Relaxed structures from a DFT study of interstitial O at the threading screw (c-type) dislocation in GaN (P63mc)

They can include metastable forms and reference structures, such as a clean host or a free molecule. Learned potentials proposed many of the starting structures, and made any amorphous part.

The defect in the dipole's cell (Ga336N336O, charge +1, net moment 1 μB), relaxed in r2SCAN:
673
Lattice="17.5781 -19.2567 2.5678 20.6375 19.2567 -2.5087 0 0 10.3674" pbc="T T T"
N 15.378 13.299 -1.414
N 16.968 10.532 -1.349
N 23.315 10.56 -1.297
N 24.894 13.326 -1.289
N 20.14 10.552 -1.246
N 18.542 13.315 -1.202
N 21.718 13.325 -1.165
N 20.104 16.089 -0.96
N 23.284 16.094 -0.996
Ga 13.752 8.691 -0.928
Ga 26.533 8.716 -0.868
Ga 15.346 11.447 -0.817
Ga 15.346 5.945 -0.663
Ga 24.933 5.984 -0.65
Ga 16.943 8.699 -0.69
Ga 23.333 8.727 -0.656
Ga 24.927 11.474 -0.725
Ga 20.137 8.717 -0.597
Ga 18.535 11.459 -0.628
Ga 21.731 11.471 -0.598
Ga 16.929 14.21 -0.595
Ga 18.544 5.961 -0.508
Ga 21.737 5.978 -0.501
Ga 20.123 14.215 -0.471
Ga 23.319 14.222 -0.512
N 4.244 3.239 -0.255
Ga 16.955 3.211 -0.327
Ga 20.147 3.225 -0.271
Ga 23.334 3.244 -0.328
Ga 18.507 16.963 -0.261
Ga 21.697 16.966 -0.234
Ga 12.195 0.461 0.018
Ga 15.384 0.467 -0.008
Ga 18.568 0.471 0.008
Ga 21.74 0.484 0.022
Ga 24.887 0.515 0.004
N 32.829 3.338 0.024
N 7.492 3.226 0.054
N 9.259 0.387 0.232
Ga 2.63 2.288 0.227
Ga 5.825 2.285 0.349
Ga 23.382 -2.266 0.384
Ga 34.445 2.295 0.388
N 28.25 -3.175 0.463
Ga 13.823 -2.281 0.483
N 9.052 5.944 0.495
N 31.224 5.992 0.522
Ga 26.562 -2.244 0.604
N 10.621 8.696 0.684
Ga 24.978 -5.025 0.776
N 8.943 -3.145 0.778
N 10.738 3.209 0.802
O 29.518 3.389 0.824
N 29.653 8.743 0.765
N 7.428 -5.927 0.926
Ga 12.242 -5.018 0.913
Ga 10.63 -2.241 0.939
Ga 9.049 2.382 0.867
Ga 7.394 5.027 0.867
Ga 32.92 5.13 0.882
Ga 31.312 2.665 0.96
N 12.223 5.939 0.964
N 28.029 6.005 0.962
N 13.794 8.69 1.027
Ga 26.567 -7.795 1.069
N 31.365 -3.162 1.111
Ga 8.986 7.772 1.141
N 26.476 8.746 1.088
N 15.392 11.435 1.136
Ga 10.65 -7.767 1.154
Ga 28.15 -5.014 1.168
N 24.896 11.502 1.23
N 5.808 -3.164 1.315
N 15.374 5.916 1.293
N 24.902 5.96 1.306
N 16.966 8.683 1.263
N 23.313 8.723 1.298
N 18.553 11.463 1.325
Ga 29.74 -7.801 1.428
Ga 9.06 -4.981 1.368
N 13.801 3.133 1.434
N 26.493 3.191 1.375
Ga 10.583 5.019 1.384
Ga 29.675 5.19 1.411
N 18.554 5.931 1.447
N 20.14 8.706 1.357
N 21.724 11.482 1.356
N 16.975 14.223 1.358
N 23.305 14.255 1.442
Ga 7.478 -7.77 1.511
N 34.505 -3.16 1.491
Ga 29.733 -2.194 1.512
N 21.731 5.949 1.453
Ga 12.165 7.779 1.526
N 20.135 14.239 1.482
N 16.974 3.164 1.63
N 23.332 3.188 1.63
Ga 28.099 7.842 1.578
Ga 13.758 10.527 1.631
Ga 31.323 -5.043 1.653
N 7.156 -0.372 1.66
N 28.286 0.393 1.703
N 20.155 3.18 1.685
Ga 26.517 10.581 1.731
N 18.545 16.998 1.692
N 21.709 17.004 1.72
Ga 5.873 -5.03 1.787
N 1.01 -0.406 1.845
N 4.155 -0.39 1.801
N 32.833 -0.337 1.824
Ga 15.348 7.777 1.831
Ga 15.371 13.247 1.816
Ga 7.392 -2.252 1.888
N 36.044 -0.399 1.903
N 15.413 0.394 1.948
Ga 13.752 5.023 1.862
Ga 26.52 5.076 1.863
Ga 24.926 7.82 1.869
Ga 16.952 10.521 1.881
Ga 23.331 10.564 1.933
Ga 24.925 13.324 1.939
N 29.565 -0.257 2.05
N 12.248 0.287 1.974
N 18.59 0.419 1.964
N 21.776 0.428 1.979
N 24.976 0.423 1.969
Ga 12.229 2.217 2.05
Ga 28.03 2.276 1.968
Ga 18.545 7.788 1.995
Ga 21.737 7.807 2.008
Ga 20.14 10.546 1.984
Ga 18.543 13.283 2.025
Ga 32.888 -2.282 2.114
Ga 16.95 5.039 2.095
Ga 23.332 5.065 2.103
Ga 21.731 13.304 2.064
N 18.604 -16.021 2.248
Ga 4.244 -2.279 2.184
N 2.614 2.352 2.183
Ga 20.144 5.052 2.168
Ga 23.318 16.06 2.231
N 15.388 -16.019 2.31
N 17.018 -2.335 2.28
N 20.211 -2.324 2.263
N 23.415 -2.321 2.343
Ga 8.8 0.342 2.306
Ga 15.38 2.287 2.316
Ga 24.919 2.319 2.311
N 5.801 2.378 2.298
N 34.422 2.367 2.346
Ga 20.125 16.042 2.267
N 13.836 -2.36 2.435
Ga 18.562 2.3 2.4
Ga 21.746 2.31 2.406
N 17.008 -13.281 2.505
N 20.214 -13.283 2.507
N 18.617 -5.066 2.485
N 21.814 -5.062 2.531
N 18.614 -10.543 2.606
N 17.017 -7.803 2.632
N 20.216 -7.804 2.614
N 15.42 -5.075 2.587
N 26.648 -2.346 2.583
Ga 2.595 0.462 2.583
Ga 5.712 0.473 2.58
Ga 31.332 0.601 2.646
N 23.425 -13.293 2.686
N 13.822 -13.239 2.662
N 15.417 -10.53 2.69
N 21.818 -10.547 2.679
N 23.415 -7.803 2.749
N 25.01 -5.055 2.731
Ga 17.004 -0.452 2.701
Ga 20.18 -0.444 2.707
Ga 23.362 -0.434 2.739
Ga 34.468 0.46 2.665
Ga 37.647 0.456 2.657
Ga 17.012 -16.97 2.798
N 13.815 -7.807 2.803
Ga 13.844 -0.458 2.752
Ga 26.547 -0.447 2.763
N 8.963 2.268 2.823
N 31.201 2.521 2.821
N 7.422 5.057 2.82
N 32.859 5.125 2.834
N 25.017 -10.557 2.908
N 12.204 -10.522 2.928
N 12.231 -5.086 2.865
N 10.676 -2.421 2.899
N 26.602 -7.808 3.024
Ga 18.616 -3.198 2.979
Ga 21.801 -3.191 3.014
Ga 4.201 3.211 2.971
Ga 15.43 -14.211 3.132
Ga 18.612 -14.218 3.058
Ga 21.794 -14.222 3.143
N 10.609 -7.763 3.111
N 28.2 -5.075 3.123
Ga 15.443 -3.205 3.069
Ga 10.714 -0.533 3.105
N 9.032 7.761 3.099
Ga 17.024 -11.461 3.241
Ga 20.205 -11.464 3.238
Ga 17.031 -5.952 3.206
Ga 20.209 -5.95 3.181
Ga 24.995 -3.176 3.183
Ga 15.439 -8.7 3.348
Ga 18.618 -8.707 3.257
Ga 21.798 -8.709 3.319
Ga 23.389 -5.948 3.305
N 9.007 -4.987 3.329
Ga 7.376 3.176 3.266
Ga 32.925 3.266 3.294
N 10.628 4.966 3.346
N 29.625 5.091 3.341
Ga 23.385 -11.472 3.396
Ga 13.849 -11.426 3.403
N 29.786 -7.808 3.385
Ga 13.854 -5.964 3.389
Ga 12.301 -3.235 3.367
Ga 24.974 -8.72 3.529
N 7.431 -7.748 3.469
N 29.922 -2.478 3.461
N 12.206 7.746 3.484
N 28.066 7.813 3.537
Ga 12.242 -8.685 3.583
Ga 26.554 -5.964 3.59
N 31.416 -5.095 3.6
N 13.793 10.519 3.587
Ga 10.658 -11.426 3.713
Ga 10.654 -5.923 3.734
N 5.841 -4.977 3.745
Ga 28.186 -3.249 3.679
Ga 8.98 5.919 3.719
N 26.486 10.572 3.687
N 7.425 -2.17 3.847
N 13.799 4.982 3.82
N 26.471 5.053 3.819
Ga 31.302 5.981 3.757
N 15.381 7.758 3.787
N 24.899 7.808 3.824
N 16.97 10.528 3.834
N 15.383 13.286 3.769
Ga 9.063 -8.677 3.92
Ga 28.15 -8.724 3.855
N 27.951 2.271 3.874
N 18.557 7.776 3.948
Ga 10.573 8.688 3.912
N 20.142 10.549 3.938
N 23.313 10.565 3.887
N 24.892 13.332 3.895
Ga 29.75 -5.981 4.009
Ga 9.077 -3.16 3.982
N 12.243 2.175 3.994
Ga 10.565 3.134 3.995
Ga 29.6 3.277 3.954
N 16.971 5.009 4.05
N 21.729 7.795 3.962
Ga 29.703 8.738 3.993
N 18.549 13.305 3.98
N 21.719 13.325 4.019
N 32.992 -2.266 4.052
N 4.25 -2.231 4.14
Ga 29.727 -0.691 4.102
N 20.144 5.027 4.122
N 23.31 5.041 4.056
Ga 7.476 -5.921 4.154
Ga 12.155 5.925 4.191
Ga 28.101 6.005 4.228
N 20.111 16.084 4.223
N 23.286 16.095 4.188
Ga 31.399 -3.317 4.348
N 15.385 2.246 4.269
N 24.873 2.288 4.262
Ga 13.751 8.688 4.256
Ga 26.517 8.743 4.323
N 18.561 2.265 4.354
N 21.729 2.277 4.36
Ga 15.348 11.439 4.367
Ga 5.892 -3.172 4.54
N 2.64 0.502 4.536
N 5.844 0.535 4.513
Ga 15.345 5.944 4.52
Ga 24.916 5.997 4.535
Ga 16.943 8.696 4.493
Ga 23.327 8.732 4.529
Ga 24.922 11.483 4.461
N 31.321 0.415 4.617
N 34.5 0.493 4.616
N 37.67 0.494 4.611
Ga 26.483 3.271 4.626
Ga 20.136 8.716 4.587
Ga 18.537 11.453 4.556
Ga 21.729 11.472 4.586
Ga 16.937 14.191 4.588
Ga 34.527 -3.237 4.714
N 13.776 -0.507 4.708
N 16.978 -0.489 4.656
N 20.159 -0.481 4.66
N 23.312 -0.478 4.69
N 26.387 -0.488 4.713
Ga 13.743 3.196 4.657
Ga 18.541 5.961 4.676
Ga 21.731 5.98 4.684
Ga 20.125 14.211 4.713
Ga 23.318 14.225 4.673
N 16.997 -16.912 4.754
N 18.601 -3.224 4.934
Ga 7.503 -0.402 4.899
Ga 27.994 0.501 4.924
N 4.248 3.239 4.928
Ga 16.953 3.211 4.857
Ga 20.14 3.226 4.914
Ga 23.315 3.248 4.862
Ga 18.514 16.952 4.923
N 18.604 -14.172 5.012
N 15.393 -3.228 5.025
N 21.804 -3.223 4.97
Ga 32.911 -0.52 5.017
Ga 4.254 -0.448 5.035
Ga 21.7 16.966 4.95
N 15.406 -14.169 5.087
N 21.8 -14.168 5.096
N 20.212 -5.962 5.135
N 25.01 -3.225 5.143
Ga 1.055 -0.461 5.074
Ga 36.087 -0.475 5.129
N 10.461 -0.405 5.086
N 17.009 -11.435 5.194
N 20.209 -11.437 5.19
N 18.611 -8.699 5.21
N 17.007 -5.96 5.16
Ga 12.195 0.462 5.202
Ga 15.383 0.467 5.176
Ga 18.565 0.471 5.192
Ga 21.732 0.484 5.207
Ga 24.87 0.513 5.193
N 7.494 3.226 5.237
N 32.865 3.246 5.215
N 15.408 -8.691 5.302
N 21.814 -8.706 5.272
N 13.796 -5.955 5.345
N 23.416 -5.968 5.261
N 12.165 -3.201 5.33
N 23.41 -11.453 5.35
N 13.812 -11.418 5.357
N 9.26 0.388 5.416
Ga 2.635 2.288 5.411
Ga 15.422 -16.048 5.531
Ga 18.602 -16.047 5.475
N 12.2 -8.689 5.54
N 25.012 -8.727 5.485
N 26.609 -5.976 5.548
Ga 17.007 -2.281 5.509
Ga 20.193 -2.278 5.491
Ga 5.827 2.285 5.533
N 28.219 -3.211 5.635
Ga 23.376 -2.267 5.567
Ga 34.491 2.261 5.574
Ga 17.021 -13.293 5.735
Ga 20.198 -13.294 5.737
N 10.61 -11.443 5.67
N 10.589 -5.927 5.694
Ga 18.612 -5.031 5.715
Ga 13.824 -2.279 5.667
N 9.053 5.943 5.678
N 31.242 5.963 5.709
Ga 18.613 -10.539 5.837
N 28.198 -8.737 5.813
Ga 20.207 -7.786 5.845
Ga 15.427 -5.031 5.818
Ga 21.796 -5.031 5.76
Ga 26.548 -2.255 5.794
Ga 31.306 2.261 5.773
Ga 13.856 -13.266 5.903
Ga 23.378 -13.306 5.912
Ga 15.436 -10.528 5.924
Ga 21.795 -10.545 5.909
N 9.019 -8.689 5.876
Ga 17.024 -7.781 5.864
N 29.607 3.206 5.878
N 10.62 8.693 5.868
N 29.664 8.73 5.949
Ga 13.837 -7.778 6.034
Ga 23.389 -7.792 5.978
N 29.791 -5.969 5.967
Ga 24.974 -5.03 5.958
N 8.943 -3.141 5.962
N 10.739 3.209 5.986
Ga 24.978 -10.564 6.136
N 7.427 -5.919 6.111
Ga 12.243 -5.015 6.097
Ga 10.631 -2.239 6.123
Ga 9.05 2.382 6.051
Ga 7.394 5.027 6.051
Ga 32.899 5.043 6.066
N 12.223 5.937 6.148
Ga 12.246 -10.523 6.16
N 28.095 5.952 6.184
N 13.795 8.688 6.211
Ga 10.651 -7.757 6.339
Ga 26.562 -7.803 6.251
Ga 28.136 -5.044 6.347
N 31.388 -3.194 6.276
Ga 8.986 7.77 6.325
N 26.497 8.726 6.279
N 15.394 11.43 6.32
N 16.968 8.681 6.448
N 24.902 11.495 6.416
N 5.808 -3.161 6.499
N 15.375 5.915 6.477
N 24.915 5.952 6.49
N 20.143 8.705 6.541
N 23.32 8.719 6.483
N 18.555 11.461 6.51
N 21.727 11.481 6.54
N 16.975 14.219 6.543
Ga 29.739 -7.808 6.612
Ga 9.061 -4.977 6.553
Ga 29.698 -2.311 6.629
N 13.801 3.133 6.618
N 26.51 3.168 6.577
Ga 10.584 5.018 6.568
Ga 29.74 4.998 6.578
N 18.556 5.93 6.631
N 21.737 5.947 6.638
N 23.306 14.254 6.627
Ga 7.476 -7.76 6.696
N 34.526 -3.191 6.672
Ga 12.165 7.778 6.71
N 20.134 14.24 6.667
Ga 31.328 -5.061 6.837
N 7.158 -0.37 6.844
N 16.974 3.163 6.815
N 23.338 3.184 6.818
Ga 28.126 7.805 6.768
Ga 13.759 10.523 6.815
N 28.215 0.362 6.883
N 20.157 3.179 6.87
Ga 26.526 10.568 6.915
N 18.532 17.001 6.879
N 21.703 17.005 6.905
Ga 5.873 -5.026 6.972
N 1.016 -0.408 7.029
N 4.158 -0.389 6.985
N 32.904 -0.436 6.983
Ga 13.753 5.022 7.046
Ga 26.537 5.058 7.042
Ga 15.349 7.775 7.015
Ga 15.372 13.241 7.002
Ga 7.393 -2.25 7.072
N 36.059 -0.413 7.089
N 15.413 0.393 7.132
N 18.589 0.418 7.148
Ga 28.144 2.301 7.072
Ga 24.934 7.812 7.053
Ga 16.954 10.519 7.065
Ga 23.334 10.561 7.117
Ga 24.927 13.321 7.123
N 29.485 -0.36 7.161
N 12.248 0.287 7.158
N 21.774 0.427 7.163
N 24.97 0.415 7.154
Ga 12.23 2.216 7.234
Ga 18.547 7.787 7.179
Ga 21.74 7.805 7.193
Ga 20.141 10.545 7.169
Ga 18.543 13.283 7.211
Ga 21.731 13.304 7.248
Ga 32.909 -2.339 7.288
Ga 16.952 5.039 7.28
Ga 23.34 5.062 7.288
N 18.613 -16.02 7.43
Ga 4.244 -2.277 7.368
N 20.209 -2.324 7.447
N 2.619 2.352 7.367
Ga 20.147 5.051 7.353
Ga 23.315 16.06 7.415
N 15.409 -16.022 7.487
N 17.017 -2.335 7.464
N 23.41 -2.323 7.526
Ga 8.802 0.343 7.491
Ga 15.381 2.286 7.5
Ga 24.937 2.314 7.495
N 34.469 2.332 7.532
N 5.804 2.38 7.482
Ga 20.118 16.046 7.451
N 13.835 -2.361 7.619
Ga 31.308 0.399 7.605
Ga 18.564 2.3 7.584
Ga 21.75 2.309 7.591
N 17.007 -13.283 7.689
N 20.214 -13.283 7.691
N 18.615 -5.068 7.669
N 21.812 -5.063 7.715
N 31.334 2.283 7.729
N 18.612 -10.545 7.79
N 17.014 -7.807 7.817
N 20.214 -7.805 7.798
N 15.419 -5.077 7.771
N 26.638 -2.347 7.772
Ga 34.473 0.431 7.847
Ga 2.597 0.462 7.767
Ga 5.713 0.474 7.765
Ga 37.651 0.453 7.839
N 13.807 -13.273 7.855
N 23.425 -13.294 7.869
N 15.411 -10.542 7.876
N 21.817 -10.548 7.863
N 23.413 -7.806 7.932
N 25.006 -5.059 7.914
Ga 13.844 -0.459 7.937
Ga 17.004 -0.452 7.885
Ga 20.179 -0.445 7.891
Ga 23.361 -0.436 7.923
Ga 26.55 -0.439 7.95
Ga 17.026 -16.973 7.98
N 13.813 -7.811 7.988
N 12.231 -5.088 8.05
N 8.964 2.269 8.008
N 7.423 5.058 8.004
N 32.863 5.059 8.014
N 25.015 -10.561 8.092
N 12.203 -10.533 8.115
N 10.676 -2.422 8.083
Ga 18.613 -14.219 8.242
N 26.596 -7.82 8.207
Ga 18.614 -3.199 8.163
Ga 21.798 -3.192 8.198
Ga 4.203 3.212 8.155
Ga 15.432 -14.22 8.316
Ga 21.795 -14.222 8.327
N 10.61 -7.768 8.296
N 28.183 -5.111 8.304
Ga 15.442 -3.207 8.253
Ga 10.714 -0.535 8.29
N 9.032 7.762 8.283
Ga 17.023 -11.464 8.425
Ga 20.205 -11.465 8.421
Ga 18.616 -8.709 8.441
Ga 17.029 -5.955 8.39
Ga 20.207 -5.951 8.365
Ga 24.988 -3.179 8.367
Ga 32.892 3.17 8.394
Ga 15.435 -8.708 8.533
Ga 21.796 -8.71 8.503
Ga 23.385 -5.95 8.489
N 9.008 -4.99 8.513
Ga 7.378 3.177 8.45
N 10.629 4.967 8.529
Ga 13.839 -11.452 8.586
Ga 23.384 -11.474 8.58
N 29.786 -7.816 8.568
Ga 13.853 -5.968 8.573
Ga 12.3 -3.237 8.551
N 29.895 -2.605 8.559
N 29.694 4.879 8.555
Ga 24.969 -8.726 8.714
N 7.435 -7.754 8.653
N 12.207 7.747 8.668
N 28.09 7.757 8.722
Ga 12.241 -8.696 8.768
Ga 26.539 -5.982 8.779
N 31.417 -5.109 8.788
N 13.793 10.523 8.771
Ga 10.658 -11.462 8.898
Ga 10.654 -5.928 8.918
N 5.842 -4.98 8.93
Ga 28.149 -3.3 8.869
Ga 8.981 5.92 8.903
Ga 31.297 5.915 8.921
N 26.494 10.552 8.87
Ga 28.149 -8.728 9.039
N 7.424 -2.171 9.031
N 13.8 4.982 9.004
N 26.481 5.028 8.993
N 15.381 7.76 8.971
N 24.905 7.796 9.007
Ga 9.066 -8.689 9.104
Ga 29.573 -0.857 9.115
N 28.028 2.244 9.064
Ga 29.822 2.94 9.069
N 18.558 7.777 9.132
N 21.731 7.794 9.145
Ga 10.574 8.691 9.096
Ga 29.748 -5.992 9.193
Ga 9.076 -3.162 9.166
N 32.97 -2.283 9.246
N 12.243 2.175 9.179
Ga 10.566 3.134 9.179
N 16.972 5.01 9.234
N 23.318 5.039 9.24
Ga 29.708 8.714 9.174
Ga 7.476 -5.926 9.338
N 4.248 -2.232 9.324
N 20.148 5.027 9.305
N 24.899 2.285 9.444
Ga 12.156 5.926 9.375
Ga 28.145 5.917 9.371
Ga 31.376 -3.332 9.544
N 15.386 2.246 9.454
N 18.565 2.265 9.538
N 21.74 2.277 9.544
N 31.273 0.217 9.608
Ga 5.891 -3.173 9.724
N 2.633 0.502 9.72
N 5.841 0.534 9.697
N 16.98 -0.489 9.84
N 20.163 -0.48 9.845
N 34.456 0.501 9.808
N 37.655 0.497 9.795
Ga 13.744 3.197 9.84
Ga 26.539 3.246 9.779
N 17.011 -16.916 9.938
Ga 34.517 -3.242 9.901
N 13.776 -0.508 9.893
N 23.323 -0.476 9.875
N 26.419 -0.471 9.912
N 18.602 -3.224 10.118
Ga 7.501 -0.403 10.083
Ga 28.055 0.5 10.116
N 18.607 -14.173 10.196
N 15.393 -3.229 10.209
N 21.808 -3.221 10.155
Ga 32.915 -0.548 10.239
Ga 4.25 -0.448 10.219
N 30.745 1.313 10.152
N 15.412 -14.18 10.271
N 21.802 -14.167 10.28
N 17.007 -5.962 10.344
N 20.213 -5.962 10.319
N 25.018 -3.22 10.327
Ga 1.046 -0.459 10.257
Ga 36.069 -0.466 10.312
N 10.461 -0.406 10.27
N 17.008 -11.438 10.378
N 20.21 -11.437 10.374
N 18.611 -8.7 10.394
N 23.42 -5.966 10.445
N 23.411 -11.452 10.534
N 13.808 -11.439 10.539
N 15.406 -8.698 10.486
N 21.815 -8.705 10.456
N 13.795 -5.96 10.53
N 12.165 -3.204 10.514
Ga 15.433 -16.058 10.717
Ga 18.607 -16.048 10.659
N 12.198 -8.704 10.725
N 25.015 -8.723 10.67
N 26.617 -5.965 10.737
Ga 17.007 -2.282 10.693
Ga 20.195 -2.278 10.675
Ga 17.021 -13.296 10.917
Ga 20.199 -13.294 10.92
N 10.61 -11.488 10.856
N 10.589 -5.934 10.878
Ga 18.612 -5.031 10.899
Ga 21.798 -5.03 10.944
Ga 18.612 -10.54 11.02
N 28.199 -8.734 10.997
Ga 17.022 -7.784 11.047
Ga 20.207 -7.786 11.029
Ga 15.426 -5.034 11.001
Ga 13.846 -13.296 11.072
Ga 23.379 -13.305 11.096
Ga 15.431 -10.537 11.104
Ga 21.796 -10.544 11.093
N 9.022 -8.708 11.06
N 29.792 -5.961 11.15
Ga 13.833 -7.786 11.217
Ga 23.391 -7.79 11.162
Ga 24.979 -10.56 11.32
Ga 12.241 -10.545 11.338
